Mo1 Ru1 V1 (No. 129), (100) facet, film 7.5 angstroms in thickness | BEEF-vdW | vacuum work function: 4.08 eV
Ag3 In3 Zn1 (No. 194), (0001) facet, film 4.5 angstroms in thickness | r2SCAN+D3(BJ)-ATM | vacuum work function: 3.97 eV
Ca1 Cu3 La2 (No. 123), (110) facet, film 10.0 angstroms in thickness | DFT-LDA | vacuum work function: 2.99 eV
C1 Cr1 Ga1 Ta1 (No. 164), (11-20) facet, film 7.5 angstroms in thickness | GGA-PBEsol | vacuum work function: 4.00 eV
HfFeIrGa (F-43m), (110) surface, 8.7 Å film | r²SCAN | vacuum work function: 4.34 eV
Al1 P1 Ru2 (No. 63), (100) facet, film 4.6 angstroms in thickness | GGA-PBEsol | vacuum work function: 4.44 eV
Pt1 Ti2 (No. 139), (100) facet, film 6.3 angstroms in thickness | GGA-PBEsol | vacuum work function: 3.70 eV
B1 Bi2 Pd6 (No. 225), (111) facet, film 4.8 angstroms in thickness | r²SCAN | vacuum work function: 4.52 eV